Computed values

rev-vdW-DF2 predicts that HfTiNbN3 [I4mm, tetragonal] (uniaxial strain ∥ [110]: +1%) has a DOS within ~0.2 eV of E_F of 0.365 states/eV per atom, an E_strain of 1.818 meV atom⁻¹ and a uniaxial stress (tension positive) of 5.612 GPa.
PBE predicts that Li2Ga [P63/mmc, hexagonal] has a DOS within ~0.2 eV of E_F of 0.342 states/eV per atom, an orientationally averaged unscreened plasma frequency of 6.481 eV, an ab-plane unscreened plasma frequency of 6.238 eV, a Drude plasma frequency for light polarized along c of 6.942 eV, a directionally averaged resistivity–mean free path product of 10.36 10⁻¹⁶ Ω m² and an in-plane ρλ product of 11.02 10⁻¹⁶ Ω m².
PBE+SOC gives Cu3Au-type PdAu3 (uniaxial strain ∥ [001]: +1.5%) (remark: doubtful) a DOS within ~0.2 eV of E_F of 0.339 states/eV per atom.
PBEsol predicts that Ru5Rh3 [Im-3m] (remark: doubtful) has a DOS within ~0.2 eV of E_F of 1.897 states/eV per atom.
LDA+SOC gives HfZrN2 [P-6m2, hexagonal] (under biaxial strain of -2.4% in the (0001) plane) a DOS within ~0.2 eV of E_F of 0.278 states/eV per atom.
PBEsol predicts that CuCoS2 [R-3m, rhombohedral] has a DOS within ~0.2 eV of E_F of 0.609 states/eV per atom and a mean Fermi velocity ⟨v_F⟩ of 2.801 10⁵ m/s.
PBE predicts that PtPdSi2 [Pmn21, orthorhombic] (uniaxial ε_[100] = +2.4%, ε_⊥ = 0) has a DOS within ~0.2 eV of E_F of 0.233 states/eV per atom.
PBE gives InCuO2 [R-3m, rhombohedral] (lattice parameters set to LaCuO2 values) (remark: doubtful) a DOS within ~0.2 eV of E_F of 0.282 states/eV per atom.
PBEsol gives AgCu4 [C2/m, monoclinic] (under biaxial strain of +2% in the (100) plane) a DOS within ~0.2 eV of E_F of 0.302 states/eV per atom, an E_strain of 3.493 meV atom⁻¹ and a mean in-plane stress σ_∥ (positive = tensile) of 1.762 GPa.
PBE gives Cu6SnGe [Pmm2, orthorhombic] a DOS within ~0.2 eV of E_F of 0.255 states/eV per atom.
PBEsol predicts that β′-NbRu has a DOS within ~0.2 eV of E_F of 1.167 states/eV per atom, a mean Fermi velocity ⟨v_F⟩ of 4.642 10⁵ m/s and an E − E(CsCl-type) of -26.24 meV atom⁻¹.
optB88-vdW+U predicts that CuAlOSe [R3m] has a DOS within ~0.2 eV of E_F of 0.225 states/eV per atom and a mean Fermi velocity ⟨v_F⟩ of 4.870 10⁵ m/s.
revPBE gives L12 Pt3Al (uniaxial strain ∥ [110]: +3%) a DOS within ~0.2 eV of E_F of 0.663 states/eV per atom and a mean Fermi velocity ⟨v_F⟩ of 3.844 10⁵ m/s.
WC predicts that niobium mononitride [P63mc, hexagonal] has a DOS within ~0.2 eV of E_F of 0.291 states/eV per atom and a mean Fermi velocity ⟨v_F⟩ of 3.228 10⁵ m/s.
PBEsol gives MoAlB3 [Cm, monoclinic] a DOS within ~0.2 eV of E_F of 0.070 states/eV per atom.
r2SCAN predicts that iron diboride [P6/mmm, hexagonal] has a DOS within ~0.2 eV of E_F of 0.628 states/eV per atom, a mean Fermi velocity ⟨v_F⟩ of 3.370 10⁵ m/s, a spin polarization near E_F of -49.16 % and a highest spin moment of any atom of 0.914 Bohr magnetons.
rVV10 predicts that elemental silver [C2/m, monoclinic] (under biaxial strain of +1.2% in the (001) plane) has a DOS within ~0.2 eV of E_F of 0.279 states/eV per atom, a mean Fermi velocity ⟨v_F⟩ of 13.83 10⁵ m/s, an E_strain of 1.192 meV atom⁻¹ and a mean in-plane stress σ_∥ (positive = tensile) of 0.683 GPa.
rev-vdW-DF2 gives TaNb2WRu2 [P4mm, tetragonal] (under biaxial strain of +1.5% in the (110) plane) a DOS within ~0.2 eV of E_F of 0.883 states/eV per atom.
r2SCAN predicts that gold dioxide [I41/amd, tetragonal] has a DOS within ~0.2 eV of E_F of 0.309 states/eV per atom and a total energy with respect to the Fd-3m structure of -62.38 meV atom⁻¹.
PBEsol predicts that A15 Nb3Rh (under biaxial strain of +0.8% in the (001) plane) has a DOS within ~0.2 eV of E_F of 0.771 states/eV per atom, an E_strain of 2.448 meV atom⁻¹ and a mean in-plane stress σ_∥ (positive = tensile) of 3.584 GPa.
vdW-DF-cx gives platinum digermanide [Pnnm, orthorhombic] a DOS within ~0.2 eV of E_F of 0.374 states/eV per atom.
PBE+D2 predicts that Ti2MnFe [P4/mmm, tetragonal] (under biaxial strain of +1.5% in the (001) plane) has a DOS within ~0.2 eV of E_F of 0.623 states/eV per atom, a mean Fermi velocity ⟨v_F⟩ of 3.878 10⁵ m/s, a spin polarization near E_F of -49.87 % and a highest spin moment of any atom of 0.797 Bohr magnetons.
AM05 gives TiTaMo4 [Amm2, orthorhombic] (uniaxial strain ∥ [001]: +2.4%) a DOS within ~0.2 eV of E_F of 0.661 states/eV per atom.
revPBE gives rock-salt YS [Fm-3m] a DOS within ~0.2 eV of E_F of 0.461 states/eV per atom and a mean Fermi velocity ⟨v_F⟩ of 8.613 10⁵ m/s.
PBE gives BaCaNb2O6 [P4/mmm] (+5.4% shear strain between [001] and [110]) a DOS within ~0.2 eV of E_F of 0.243 states/eV per atom.
GFN1-xTB (tight binding) predicts that GeSi3C4 [R3m] (at 5 GPa) has a DOS within ~0.2 eV of E_F of 0.122 states/eV per atom.
AM05 predicts that Ni2AgCuAl2 [Amm2, orthorhombic] (under biaxial strain of +1.2% in the (001) plane) has a DOS within ~0.2 eV of E_F of 0.385 states/eV per atom, an E_strain of 4.415 meV atom⁻¹ and a mean in-plane stress σ_∥ (positive = tensile) of 3.242 GPa.
LDA gives TlGaSTe [Fmmm, orthorhombic] (P = 1 GPa) a DOS within ~0.2 eV of E_F of 0.241 states/eV per atom.
optB88-vdW gives SnSi7 [P3m1, trigonal] (under biaxial strain of -2% in the (0001) plane) a DOS within ~0.2 eV of E_F of 0.111 states/eV per atom.
PBEsol gives Mg2CuO3 [Immm, orthorhombic] a DOS within ~0.2 eV of E_F of 0.114 states/eV per atom.
PBE predicts that trizinc diarsenide [Pn-3m, cubic] (P = 1.5 GPa) (remark: doubtful) has a DOS within ~0.2 eV of E_F of 0.159 states/eV per atom.
SCAN predicts that Ta2InC [P63/mmc, hexagonal] has a DOS within ~0.2 eV of E_F of 0.407 states/eV per atom.